Calculated properties

[r²SCAN] amorphous 1:2:1 indium-gallium-zinc oxide, Ga atom (neighbours O at 1.79, 1.84 and 1.91 Å; H at 1.61 Å; nearest metal Ga at 2.82 Å; 1.61 Å from the defect) at an O vacancy holding one H (charge +1; as H on metal; the missing O was bonded to 1 In and 2 Ga; nearest metals Ga at 1.9 Å, In at 2.1 Å, Ga at 2.4 Å, Zn at 2.8 Å and In at 3.6 Å) (remark: such values missed their lab check; a learned potential made the glass): gallium-71 quadrupolar coupling C_Q = 19.9 MHz, quadrupole asymmetry parameter η = 0.79
[LAK on r2SCAN geometries] amorphous InGaO_x (In/Ga = 1/2), Ga atom (bonded to 4 O; to 5 O without the defect; 2.37 Å from the defect) at an O vacancy holding one H (charge +1; as H on metal; the missing O was bonded to 1 In and 3 Ga; nearest metals Ga at 1.9 Å, Ga at 1.9 Å, Ga at 2.4 Å, In at 2.7 Å and Ga at 3.2 Å) (remark: such values missed their lab check; a learned potential made the glass): gallium-71 quadrupolar coupling C_Q = 28.5 MHz
[HSE06 on r2SCAN geometries] amorphous GaZnO_x (Ga/Zn = 1/1), Ga atom (neighbours O at 1.82, 1.84, 1.85 and 1.85 Å; nearest metal Ga at 2.94 Å; 2.8 Å from the defect) at interstitial H (charge +1; as a hydroxyl; nearest metals Ga at 2.4 Å, Zn at 2.7 Å, Ga at 2.8 Å, Zn at 2.8 Å and Ga at 3.4 Å) (remark: such values missed their lab check; a learned potential made the glass): gallium-71 quadrupolar coupling C_Q = 5.0 MHz, quadrupole asymmetry parameter η = 0.37
[HSE06 on r2SCAN geometries] amorphous Ga-Zn oxide (Ga:Zn = 5:1), Ga atom (bonded to 5 O; to 4 O without the defect; 3.38 Å from the defect) at an O vacancy holding two H (charge 0; as two H on metals; the missing O was bonded to 3 Ga; nearest metals Ga at 1.7 Å, Ga at 1.9 Å, Ga at 2.1 Å, Zn at 2.9 Å and Ga at 3.0 Å) (remark: such values missed their lab check; a learned potential made the glass): gallium-71 quadrupolar coupling C_Q = 13.0 MHz
[r²SCAN] amorphous InGaZnO4 of low density (4.75 g/cm³), Ga atom (bonded to 5 O; 3.46 Å from the defect) at an O vacancy (charge +2; the missing O was bonded to 1 In, 1 Ga and 2 Zn; nearest metals Zn at 1.9 Å, Ga at 2.2 Å, In at 2.6 Å, Zn at 2.7 Å and Zn at 3.0 Å) (remark: such values missed their lab check; a learned potential made the glass; includes a lasting rearrangement of the glass): gallium-71 quadrupolar coupling C_Q = -20.4 MHz, quadrupole asymmetry parameter η = 0.45
[LAK on r2SCAN geometries] amorphous InGaO_x (In/Ga = 1/5), Ga atom (bonded to 5 O; to 6 O without the defect; 2.77 Å from the defect) at an O vacancy holding two H (charge +2; as one H on metal and a hydroxyl; the missing O was bonded to 3 Ga; nearest metals Ga at 1.9 Å, Ga at 1.9 Å, Ga at 3.1 Å, Ga at 3.8 Å and Ga at 3.9 Å) (remark: such values missed their lab check; a learned potential made the glass): gallium-71 quadrupolar coupling C_Q = -15.8 MHz
[r2SCAN with semicore states] amorphous 3:1:1 indium-gallium-zinc oxide, Ga atom (bonded to 5 O at 1.82 to 2.29 Å), non-defective cell, melt-quench realization 8 (remark: such values missed their lab check; a learned potential made the glass; the sign means little, as η is near 1): gallium-71 quadrupolar coupling C_Q = -19.8 MHz
[r²SCAN] Ga2O3 in the amorphous phase, Ga atom (bonded to 5 O; 3.93 Å from the defect) at interstitial H (charge -1; as H on metal; nearest metals Ga at 1.7 Å, Ga at 1.9 Å, Ga at 2.8 Å, Ga at 3.2 Å and Ga at 3.3 Å) (remark: such values missed their lab check; a learned potential made the glass; usually not the lowest form at this charge): gallium-71 quadrupolar coupling C_Q = 7.9 MHz, quadrupole asymmetry parameter η = 0.35